First-principles data

r2SCAN+rVV10 gives BaLaSb2Te6 (P21/c, #14) a mean Bader basin volume V_Bader of Ba of 28.6 Å3, a mean Bader basin volume V_Bader of La of 22.8 Å3, a mean Bader basin volume V_Bader of Sb of 26.5 Å3 and a mean Bader basin volume V_Bader of Te of 39.0 Å3.

r2SCAN+rVV10 predicts that Tl2PbCeSe4 (P2/m) has a mean Bader basin volume V_Bader of Tl of 31.1 Å3, a mean Bader basin volume V_Bader of Pb of 25.5 Å3, a mean Bader basin volume V_Bader of Ce of 20.1 Å3 and a mean Bader basin volume V_Bader of Se of 33.2 Å3.

r2SCAN+rVV10 gives BaSrNiIr (R3m, #160) a mean Bader basin volume V_Bader of Ba of 40.7 Å3, a mean Bader basin volume V_Bader of Sr of 35.7 Å3, a mean Bader basin volume V_Bader of Ni of 19.3 Å3 and a mean Bader basin volume V_Bader of Ir of 30.2 Å3.

DFT (r2SCAN) predicts that Y3Rh9Si2Bi3 (P-62m) has a mean Bader basin volume V_Bader of Y of 14.3 Å3, a mean Bader basin volume V_Bader of Rh of 19.2 Å3, a mean Bader basin volume V_Bader of Si of 11.6 Å3 and a mean Bader basin volume V_Bader of Bi of 20.6 Å3.

DFT (r2SCAN) predicts that Y2PdPt3In2 (P3m1) has a mean Bader basin volume V_Bader of Y of 14.8 Å3, a mean Bader basin volume V_Bader of Pd of 21.1 Å3, a mean Bader basin volume V_Bader of Pt of 24.5 Å3 and a mean Bader basin volume V_Bader of In of 18.7 Å3.

DFT (r2SCAN) predicts that YbPtGe2 (Immm, #71) has a mean Bader basin volume V_Bader of Yb of 15.9 Å3, a mean Bader basin volume V_Bader of Pt of 23.3 Å3 and a mean Bader basin volume V_Bader of Ge of 18.9 Å3.

r2SCAN+rVV10 gives RbCe2CuTe4 (Cmcm) a mean Bader basin volume V_Bader of Rb of 28.4 Å3, a mean Bader basin volume V_Bader of Ce of 22.7 Å3, a mean Bader basin volume V_Bader of Cu of 16.9 Å3 and a mean Bader basin volume V_Bader of Te of 45.8 Å3.

r2SCAN+rVV10 predicts that Cu2CdGeTe4 (I-42m) has a mean Bader basin volume V_Bader of Cu of 16.9 Å3, a mean Bader basin volume V_Bader of Cd of 24.0 Å3, a mean Bader basin volume V_Bader of Ge of 21.2 Å3 and a mean Bader basin volume V_Bader of Te of 36.6 Å3.